First-principles data

Formula, Space group, System, Method, Remark, Result
γ-manganese sulfide, P63mc, P = 1.5 GPa, DFT-PBEsol, not the ground state, element-resolved orbital moment for the most magnetic element 0.005 μ_B
fcc nickel, -, (110) in-plane biaxial strain of +1.5%, DFT-PBEsol, -, element-resolved orbital moment for the most magnetic element 0.047 μ_B; strain energy 5.897 meV per atom; average of the two in-plane principal stresses (tension taken as positive) 6.179 GPa
NiIrMnV, Pmmm, -, DFT (LDA), -, element-resolved orbital moment for the most magnetic element 0.003 μ_B; Voigt-Reuss-Hill Poisson ratio ν_VRH 0.260; polycrystalline longitudinal sound velocity 6.237 km/s; transverse sound velocity vt of the polycrystalline aggregate 3.552 km/s; elastic Debye temperature θD 519.1 K
AgCo, P4/nmm, -, DFT-PBEsol, -, element-resolved orbital moment for the most magnetic element 0.069 μ_B; Voigt-Reuss-Hill Poisson ratio ν_VRH 0.343; polycrystalline longitudinal sound velocity 4.637 km/s; transverse sound velocity vt of the polycrystalline aggregate 2.265 km/s; elastic Debye temperature θD 317.2 K
Co2CrGe, Fm-3m, (110) in-plane biaxial strain of -4.5%, DFT-PBEsol, -, element-resolved orbital moment for the most magnetic element -0.006 μ_B; average of the two in-plane principal stresses (tension taken as positive) -25.24 GPa
GaRuMnNb, F-43m, "biaxially strained by -4.5% in the (001) plane, cell otherwise fixed", DFT (LDA), -, element-resolved orbital moment for the most magnetic element 0.012 μ_B; strain energy 106.0 meV per atom; average of the two in-plane principal stresses (tension taken as positive) -30.30 GPa
MnCo, P3m1, -, DFT-PBEsol, -, element-resolved orbital moment for the most magnetic element 0.042 μ_B
Ir6CrTa, P4/mmm, -, DFT (LDA), -, element-resolved orbital moment for the most magnetic element 0.019 μ_B; Voigt-Reuss-Hill Poisson ratio ν_VRH 0.238; polycrystalline longitudinal sound velocity 5.726 km/s; transverse sound velocity vt of the polycrystalline aggregate 3.357 km/s; elastic Debye temperature θD 461.5 K
Fe3B2, P4/mbm, -, DFT-PBEsol, -, element-resolved orbital moment for the most magnetic element 0.036 μ_B; Voigt-Reuss-Hill Poisson ratio ν_VRH 0.273; polycrystalline longitudinal sound velocity 7.689 km/s; transverse sound velocity vt of the polycrystalline aggregate 4.297 km/s; elastic Debye temperature θD 701.3 K
PdPtCo2, Pmmm, constrained to the Co2PtCu lattice, DFT (LDA), -, element-resolved orbital moment for the most magnetic element 0.064 μ_B
D03 triiron aluminide, -, -, DFT (LDA), -, element-resolved orbital moment for the most magnetic element 0.038 μ_B
CoRhMnSi, F-43m, (001) in-plane biaxial strain of -1%, DFT-PBEsol, -, element-resolved orbital moment for the most magnetic element 0.020 μ_B; strain energy 2.079 meV per atom; average of the two in-plane principal stresses (tension taken as positive) -2.741 GPa
MnRhCoGe, F-43m, -2% uniaxial strain along [111], DFT (LDA), -, element-resolved orbital moment for the most magnetic element 0.017 μ_B; strain energy 4.854 meV per atom; uniaxial stress σ (positive in tension) -6.577 GPa
Fe2CaSi2, I4/mmm, -2% [001] uniaxial strain, DFT-r2SCAN, doubtful, element-resolved orbital moment for the most magnetic element 0.055 μ_B; strain energy 3.023 meV per atom; uniaxial stress σ (positive in tension) -3.107 GPa
Co5Y2Sb2, P4/mmm, -, DFT-PBEsol, -, element-resolved orbital moment for the most magnetic element 0.061 μ_B; Voigt-Reuss-Hill Poisson ratio ν_VRH 0.388; polycrystalline longitudinal sound velocity 4.427 km/s; transverse sound velocity vt of the polycrystalline aggregate 1.896 km/s; elastic Debye temperature θD 250.0 K
MnFeRhGe, F-43m, "-2.4% biaxial strain in the (111) plane, other dimensions held", DFT (LDA), -, element-resolved orbital moment for the most magnetic element 0.037 μ_B
MnPd2Al, I4/mmm, on the lattice of MnPd2Ga, DFT-PBEsol, -, element-resolved orbital moment for the most magnetic element 0.026 μ_B
Pt3Co, Cmmm, -, DFT (LDA), -, element-resolved orbital moment for the most magnetic element 0.064 μ_B; Voigt-Reuss-Hill Poisson ratio ν_VRH 0.324; polycrystalline longitudinal sound velocity 4.784 km/s; transverse sound velocity vt of the polycrystalline aggregate 2.442 km/s; elastic Debye temperature θD 339.4 K
GaNiPtRh, F-43m, -, DFT (LDA), -, element-resolved orbital moment for the most magnetic element 0.038 μ_B
CoMnGe, P63/mmc, -, DFT-r2SCAN, doubtful, element-resolved orbital moment for the most magnetic element 0.010 μ_B
RhIrMnV, Pmmm, (001) in-plane biaxial strain of +4.5%, DFT-PBEsol, doubtful, element-resolved orbital moment for the most magnetic element 0.032 μ_B; strain energy 58.65 meV per atom; average of the two in-plane principal stresses (tension taken as positive) 14.60 GPa
GaFe5Si2, I4/mmm, -, DFT (LDA), -, element-resolved orbital moment for the most magnetic element 0.011 μ_B; Voigt-Reuss-Hill Poisson ratio ν_VRH 0.267; polycrystalline longitudinal sound velocity 7.581 km/s; transverse sound velocity vt of the polycrystalline aggregate 4.277 km/s; elastic Debye temperature θD 651.2 K
Co3Al, Pm-3m, "biaxially strained by +3% in the (001) plane, cell otherwise fixed", DFT (LDA), -, element-resolved orbital moment for the most magnetic element 0.105 μ_B
ordered MnAl0.5Ga0.5, P4/mmm, constrained to the Mn2CuGa lattice, DFT-PBEsol, -, element-resolved orbital moment for the most magnetic element 0.022 μ_B